DFT results

Q: What does r2SCAN give for C_O-Si_Hf in monoclinic hafnium oxide (O site in a shell of 3 Hf, mean radius 2.08 Å, charge states +3 and +2 with net moments of 1 μB and 0 μB respectively) (remark: it has rearranged away from the named sites; such values missed their lab check)?
A: The emission width at 0 K (electron capture at charge +3) is 0.54 eV.